| formula | case | functional | minimum B-Mo distance from the solute [angstrom] | Bader charge of the B solute [e] | V_Voronoi of the B solute [Å3] |
|---|---|---|---|---|---|
| B at the Σ5 (310)[001] symmetric tilt grain boundary in bcc Mo | most stable site, one solute atom per 0.78 nm² | r2SCAN | 2.25 | -1.12 | 10.6 |